{"compound": "Sb3AsS3", "space_group": "No. 166", "system": "under biaxial strain of +1.5% in the (0001) plane", "method": "rev-vdW-DF2", "atomic volume [Å³ per atom]": 25.2}